At the level of a mean-field microkinetic model on r2SCAN+rVV10//rev-vdW-DF2 (worse than guessing on published processes), thermal Ir ALD on Ir(111) with IrF6 as precursor and AlH3(N(CH3)3) as co-reactant (doses: 10 Pa for 2 s then 100 Pa for 10 s, with 5 s purges) (remark: this model missed its lab check; some by-products' volatility is assumed; no growth of Ir, with solid AlF3 favoured; that may be false, as this functional puts deposition too far uphill; the co-reactant alone keeps depositing its own metal) shows a net Ir growth per cycle (300 °C) of 0.00 atoms/nm².

At the rev-vdW-DF2 on r2SCAN+rVV10 geometries level, the reaction La-O + HF → La-F + H-O of one molecule with one La-O bond in glassy La2Hf2O7 (one representative bond of length 2.4 Å between the attacked La (bound to 7 O) and the departing O (bound to 1 Hf and 2 La, at 100° and 106° to the bond)) (remark: the same calculation in r2SCAN+rVV10 missed its lab check on reaction energies; a learned potential made the glass; other bonds change too; the search is unsure in glasses with a metal; the molecule falls apart with no barrier; the attacked bond doesn't fully break) shows a reaction energy (from the free gas and the empty glass, negative if favourable) of -1.03 eV.

At the HSE06 level, a P dopant on a Si site paired with a S dopant on an O site (P_Si–S_O) in alpha-quartz silicon(IV) oxide in P3221 (charge 0, spin 1/2, about C1 symmetry, nucleus: S with 1 Si at 2.06 Å and 1 P at 2.23 Å, part of the defect, 2.23 Å from the atom with the most spin) (remark: this charge is never the stable one; the isotropic part lacks core polarization) shows a principal ³³S hyperfine value (smallest in size) of -4.57 MHz, a principal ³³S hyperfine value (middle in size) of -4.77 MHz and a principal ³³S hyperfine value (largest in size) of 113 MHz.

According to r2SCAN+rVV10, a surface Si atom (bonded to O and 2 Si, and to F of the adsorbate; 1.6 Å below the adsorbate-free surface's top heavy atom) beside reacted MoF6 (split into F5Mo (on Ge) and F (on Si)) on (OH + H)/Si0.5Ge0.5(100) (Si–OH and Ge–H on each dimer, alternate sides of the row) (adsorption density 0.82 nm⁻²) (remark: one random arrangement of the alloy; other products may be lower) has a bond length Si-O of 1.63 Å, a shortest bond length Si-Si of 2.34 Å, a longest bond length Si-Si of 2.35 Å and a bond length Si-F (to the adsorbate) of 1.66 Å.